Calculated properties

crystal  space group  system  theory  remark  result  experimental value
Li2Mg3Ge2Se8  P-4, tetragonal  -  r²SCAN  -  volume 25 Å³ per atom  -
W16Mo15Ru  Immm, orthorhombic  -  LDA  -  density 15.31 g/cm³; energy above competing phases 33 meV/atom; states at Fermi level 0.66 per eV per atom  -
La3Si4  Immm, orthorhombic  -  r²SCAN  -  formation energy -0.8 eV per atom  -
SbB7O12  P-1  -  HSE  -  theoretical least direct gap 6.15 eV  -
Cr3Au2Si6  Immm  -  r²SCAN  -  formation energy -0.1 eV per atom  -
Ti4Mn2CoSn  R-3m, rhombohedral  -  r²SCAN  -  bulk modulus 97 GPa  -
Dion–Jacobson layered perovskite potassium calcium niobate  P2_1/m, monoclinic  -  r²SCAN  -  net magnetic moment 0.0 μB per atom  -
BeTe  F-43m  interstitial H  r2SCAN+rVV10, against HSE06's band edges  -  defect's donor level, below the conduction-band bottom 1.81 eV; defect's acceptor level, above the valence-band top 0.86 eV; defect's deepest level, from the nearer band edge 0.86 eV; formation energy of interstitial H⁺ at the valence-band top 1.56 eV  -
Na2CaLa2V3O13  P2_1/m, monoclinic  -  r2SCAN+U  the magnetic order is undecided  net magnetic moment 0.0 μB per atom  -
WCoSi  Ama2, orthorhombic  -  r²SCAN  -  density 12.50 g/cm³; cohesive energy 6.13 eV/atom; states at Fermi level 0.502 per eV per atom  -
Zr15WO9N16  R3, rhombohedral  -  GGA-PBEsol  -  theoretical band gap 1.9 eV  -
magnesium selenide (MgSe)  P6_3/mmc, hexagonal  -  rev-vdW-DF2  -  density 3.46 g/cm³; energy above competing phases 57 meV/atom  MgSe (phase not stated): density = 4.268 g/cm³